Calculated properties

GGA-PBEsol predicts that the band of the C-H stretch of CH bonded to two C and Hf (mixed with the O-H stretch of hydrogen-bonded OH bonded to Si; 11 modes per cell) at the reacting site after the step O-Hf(C5H5)2Cl* + H2O → O-Hf(C5H5)2(OH)* + HCl (earlier: HfCp2Cl2 binds at O-H and loses Cl as HCl) on α-cristobalite SiO₂(101) with a single-silanol density of 4.9 nm⁻² (computational cell 1.6 nm² in area) (remark: another conformer than in r2SCAN+rVV10; the product may have lower forms) has an average length of the bonds undergoing the stretching vibration of 1.091 Å.
r2SCAN molecular dynamics predicts that one impact of a neutral 50 eV Ar atom on bare (100) face of Si with tilted dimers in p(2×2) periodicity (normal incidence, impact parameter 1.31 Å to Si (0.7 Å below the top) and 0.90 Å to another Si (1.4 Å below the top), slab at 0 K, depths below the host's highest atom, negative above it) (remark: one trajectory, not a mean) has an instantaneous slab kinetic energy (t = 24.4 fs) of 14.34 eV, an instantaneous slab kinetic energy (t = 33.5 fs) of 36.45 eV, an instantaneous slab kinetic energy (t = 91.1 fs) of 17.55 eV, an instantaneous slab kinetic energy (t = 193.7 fs) of 12.49 eV, an instantaneous slab kinetic energy (t = 244.7 fs) of 11.38 eV and an instantaneous slab kinetic energy (t = 307.7 fs) of 10.31 eV.
HSE predicts that interstitial nitrogen paired with chlorine on the carbon site in 4H-SiC [P6₃mc] (most stable geometry for each charge state) (remark: its two charges lie on unlike sites or axes; a charge isn't stable at this strain; not checked against measurements) has a CTL (0/-1) referenced to the valence band edge, cell volume changed hydrostatically by -1.5% of 3.444 eV, a CTL (0/-1) referenced to the valence band edge, cell volume changed hydrostatically by +1.5% of 3.405 eV, a (0/-1) charge transition level above the VBM at -2% biaxial strain in the (001) plane of 4.287 eV, a CTL (0/-1) from the valence band edge at -1% strain, [100] uniaxial loading, most favourable orientation of 3.331 eV and a CTL (0/-1) from the valence band edge at +1% strain, [100] uniaxial loading, most favourable orientation of 3.099 eV.
r2SCAN+rVV10 gives a rutile cell of 16 TiO₂ formula units in which 2 La and 1 W occupy Ti sites (lowest-energy config. found, stress = 0, SG P1, ideal rutile axes, a ≤ b) (remark: this method missed its lab check; the rutile cell is partly reconstructed; the rutile cell can't hold a distortion that may lower it; the cell is polar, so this may be a frozen ferroelectric's response; undoped rutile TiO2 comes out much too soft) a frequency of the soft mode polarized along a of 64 cm^-1, a soft-mode frequency along the b axis of 221 cm^-1, a frequency of the soft mode polarized along c of 125 cm^-1, a soft-mode share of the a-axis lattice permittivity of 0.09, a fractional soft-mode contribution to ε_ion along b of 0.12 and a soft-mode dielectric strength normalised to the sum over all polar phonons (E ∥ c) of 0.13.
binary-encounter-Bethe (BEB) theory on G0W0 levels//ωB97X-D3(BJ) predicts that gaseous SiF3(dmae) (name: (2-dimethylaminoethoxy)trifluorosilane) (remark: not checked against measurements) has a ⟨σ_ion v⟩ for Maxwellian electrons at kT_e = 2 eV of 1.6e-16 m³/s, a ⟨σ_ion v⟩ for Maxwellian electrons at kT_e = 3 eV of 1.8e-15 m³/s, a ⟨σ_ion v⟩ for Maxwellian electrons at kT_e = 5 eV of 1.6e-14 m³/s and a ⟨σ_ion v⟩ for Maxwellian electrons at kT_e = 10 eV of 1e-13 m³/s.
r²SCAN predicts that an O atom (bonded to 1 In and 2 Ga; to 2 Ga without the defect; 3.70 Å from the defect) at interstitial H (charge +1; as a hydroxyl; nearest metals Ga at 2.2 Å, In at 2.6 Å, In at 3.0 Å, Ga at 3.1 Å and In at 3.2 Å) in amorphous In-Ga mixed oxide with a molar In-to-Ga ratio of 3:1 (remark: not checked against measurements; a learned potential made the glass; without the cell's charged background, about 0.2 eV higher per unit of positive charge; with the core hole its sign may differ) has an O 1s binding energy shift in the initial-state approximation, relative to the O mean in the pristine film of 0.16 eV and an initial-state chemical shift of the O 1s XPS binding energy from the same atom's defect-free value of 0.33 eV.
HSE06 on r2SCAN geometries predicts that a Ga atom (neighbours O at 1.85, 1.89 and 1.95 Å; H at 1.67 Å; nearest metal Ga at 2.95 Å; 1.52 Å from the defect) at an O vacancy holding one H (charge 0; as H on metal; the missing O was bonded to 3 Ga; nearest metals Ga at 1.5 Å, Ga at 1.7 Å, Ga at 2.7 Å, Ga at 2.8 Å and Ga at 3.4 Å) in glassy Ga₂O₃ (remark: not checked against measurements; a learned potential made the glass; this method's Ga and In couplings were 30 to 70% too small in two measured radicals; the isotropic part lacks core polarization; this form is never the stable one in HSE06) has a ⁶⁹Ga isotropic HFC constant of 24.8 MHz, a gallium-69 principal hyperfine value of least magnitude of 2.3 MHz, an intermediate-magnitude principal value of the ⁶⁹Ga hyperfine tensor of -3.4 MHz and a ⁶⁹Ga hyperfine tensor eigenvalue of greatest magnitude of 75.6 MHz.
RPBE + defect scattering theory gives interstitial chlorine in PtSi [Pnma] (one host Pt atom pushed out of its lattice position) (remark: not checked against measurements; the crystal distorts easily, so it may depend on the cell; less reliable, as a host atom has left its site; may depend on the cell's size) a Δρ_0,avg/c in the dilute limit of 68.2 μΩ cm per at.%.
HSE06 on r2SCAN geometries predicts that a Ga atom (with a share of the trapped electrons; neighbours O at 1.88, 1.90 and 2.01 Å; nearest metal Ga at 2.64 Å; 1.57 Å from the defect) at an O vacancy (charge 0; the missing O was bonded to 1 In and 2 Ga; nearest metals Ga at 1.6 Å, Ga at 1.6 Å, In at 2.3 Å, Ga at 3.5 Å and Ga at 3.8 Å) in a-In–Ga–Zn–O with cation ratio In:Ga:Zn = 2:3:1 (remark: such values missed their lab check; a learned potential made the glass; the sign means little, as η is near 1) has a ⁷¹Ga quadrupole coupling C_Q (eQV_zz/h) of -21.5 MHz and an EFG asymmetry parameter η of 0.99.
RPBE//rev-vdW-DF2 predicts that EtCp-covered RuAl(110) with Al/Ru termination (slab area 1.77 × 10⁻¹⁴ cm² per cell) (remark: not checked against measurements) has a ΔE_f per adsorbate at 0.6 nm^-2 vs. CH₄(g) and H₂(g), mean of 7.62 eV, a ΔE_f per adsorbate at 1.1 nm^-2 vs. CH₄(g) and H₂(g), mean of 7.60 eV, a ΔE_f per adsorbate at 1.7 nm^-2 vs. CH₄(g) and H₂(g), mean of 7.67 eV, a ΔE_f per adsorbate at 2.3 nm^-2 vs. CH₄(g) and H₂(g), mean of 7.90 eV, a ΔE_f per adsorbate at 2.8 nm^-2 vs. CH₄(g) and H₂(g), mean of 8.28 eV and a ΔE_f per adsorbate at 3.9 nm^-2 vs. CH₄(g) and H₂(g), mean of 8.77 eV.
HSE gives yttrium on the aluminum site paired with boron on the aluminum site in AlN (charge +1, spin 1/2, about Cs symmetry, nucleus: N with 4 Al at 1.86 to 1.89 Å, 2.92 Å from the atom with the most spin, mean of 2 alike) a net p-electron spin within the atom's projector augmented-wave sphere of 0.033 electrons.
DFT-LDA gives a single HfOF₂ sheet adopting the NbOI₂ crystal structure (relaxed from a polar start) (remark: not checked against measurements; it has no polar well) a lattice constant along the M–O chain axis of 3.919 Å, a lattice parameter along the halogen-bridged axis of 6.559 Å, a thickness measured from the bottom atomic plane to the top atomic plane of 2.54 Å and a metal dimerisation, long minus short metal-metal distance across the halogen bridges of 0.000 Å.
ωB97X-D3(BJ) gives the first-order saddle point on the gas-phase addition pathway from MoOCl₃ + N₂H₄ to Mo(NH₂NH)(OH)Cl₃ (on the doublet potential energy surface) a H···N separation in the bond undergoing cleavage of 1.25 Å, a Mayer bond order for the H-N bond being cleaved of 0.46, a Mo-N distance (forming bond) of 2.16 Å, a Mayer bond order of the developing molybdenum–nitrogen bond of 1.18, a H-O distance (forming bond) of 1.26 Å and a Mayer bond order of the developing hydrogen–oxygen bond of 0.45.
RPBE//rev-vdW-DF2 gives the reaction CH2CHCH2O* + O* → CH2CHCHO* + OH* on Ni(111) an activation energy relative to the separately adsorbed reactants of 1.24 eV.
r²SCAN predicts that Zr on Y's site next to interstitial H in cubic Y2O3 [Ia-3] (charge 0, C1 symmetry, local vibrational mode: the highest of 3) has a mode frequency (harmonic) of 1169 cm^-1 and a harmonic LVM frequency ω after D-for-H substitution at the defect of 838 cm^-1.
HSE gives gold on the lanthanum site in rhombohedral LaAlO₃ (remark: spin-orbit coupling matters here, and is left out; less sure for a partly filled d or f shell; r2SCAN misplaces the host's 4f levels; a lower state may be missing; the host's gap may be too narrow) a (+/0) donor level above the valence band of 0.56 eV, a (+/0) donor level below the conduction band of 4.91 eV, a (0/2-) transition level above the valence band of 1.72 eV and a (0/2-) transition level below the conduction band of 3.76 eV.
r2SCAN+rVV10 gives the TiN/o-HfO₂/TiN stack in short circuit ((001)-oriented Pca2_1 film, Ti-terminated (111) electrodes) (8 cation planes thick, rock-salt TiN strained to fit the film, abrupt single-domain model, polarization counted from cubic fluorite, with 1/2 O added for each outermost cation at its top interface, polarized toward the top interface) (remark: not checked against measurements) a mid-film out-of-plane polarization as a fraction of the bulk value of 95 %.
ωB97X-D3(BJ) gives the transition state for the gas-phase protolysis reaction SiH₂I₂ + PH₃ → PH₂SiHI₂ + H₂ (along the singlet reaction coordinate) a d(H–H) of the forming bond of 1.22 Å and a Mayer bond order of the forming H-H bond of 0.26.
r2SCAN molecular dynamics predicts that one impact of a neutral 5 eV O atom on NH₂- and NH-terminated a-Si₃N₄ (rearranged structure) (at normal incidence, lateral offsets 1.12 Å from N (4.2 Å down from the top) and 0.41 Å from Si (5.2 Å down from the top), surface at 0 K) (remark: the total energy wasn't well conserved; one trajectory, not a mean; a learned potential made the glass) has a kinetic energy of the remaining atoms at the end of the simulation (274 fs) of 2.08 eV, a potential-energy increase ΔE_p in the final frame, at 274 fs of 0.32 eV and a total energy absorbed by the damping that represents the bulk at the final time of 274 fs of 2.81 eV.
LAK on r2SCAN geometries gives an O atom (bonded to 3 Ga; 2.46 Å from the defect) at interstitial H (charge -1; as a hydroxyl; nearest metals Ga at 2.4 Å, Ga at 2.6 Å, Ga at 2.8 Å, Ga at 2.9 Å and Ga at 3.1 Å) in amorphous Ga-Zn mixed oxide with a molar Ga-to-Zn ratio of 2:1 (remark: such values missed their lab check; a learned potential made the glass; metals trap two of the electrons) a ¹⁷O C_Q of 3.91 MHz.
r2SCAN+rVV10//rev-vdW-DF2 predicts that the conversion of adsorbed CH₃CH(CH₃)OH to adsorbed CH₃CH(CH₂)OH plus adsorbed hydrogen on Ru(0001) covered beforehand by 2.9 TMM per nm² (1.02 nm² cell, tmm: trimethylenemethane) (remark: the same calculation in rev-vdW-DF2 missed its lab check on clean surfaces' barriers) has a barrier height from the adsorbed reactant to the transition state of 1.05 eV and a transition-state energy referenced to the vapour-phase reactant of 0.65 eV.
HSE predicts that nitrogen on the oxygen site in α-Al₂O₃ (M_tot = 1 μ_B at q = +4, M_tot = 0 μ_B at q = +3) (remark: it has rearranged away from the named sites; the same atoms are lower as another defect; an unsure charge correction; from an extrapolated curve; such values missed their lab check) has a lattice relaxation energy in charge state +4, starting from the relaxed structure of charge state +3 of 1.66 eV and a Huang–Rhys factor on the q = +4 potential energy surface, starting from the q = +3 structure of 25.
HSE predicts that tantalum on the hafnium site paired with gallium on the hafnium site in ordered Hf₀.₅Zr₀.₅O₂ [Pc] (atomically ordered alloy, global-minimum geometry for each charge state q) (remark: the supercell may bias an open shell's anisotropy; not checked against measurements) has a lowest principal elastic dipole moment at charge -1 and E_F = E_v (positive sign: defect expands the lattice) of -5.1 eV, an elastic dipole tensor, middle principal component, q = -1, E_F at VBM, positive if the defect expands the lattice of -4.1 eV and a largest principal elastic dipole component, q = -1, Fermi level referenced to and set at the VBM (positive sign for lattice dilation) of 2.7 eV.
r2SCAN on r2SCAN+rVV10 geometries gives a Ru atom (bonded to 7 C, and to 3 Ge of the surface) of intact adsorbed Ru(EtCp)2 on bare (100)-oriented germanium surface with asymmetric dimers in a primitive (2×2) pattern (coverage 0.78 × 10¹⁴ cm⁻²) (remark: partly dissociated, with a bond stretched by over 18%) a net Bader charge of the ruthenium atom in the ground state of 0.33 e, a net Bader charge of the core-ionized ruthenium atom, core-hole charge included of 0.04 e and a Bader electrons gained by the adsorbate upon core-hole creation (overestimates the charge transfer) of 0.71.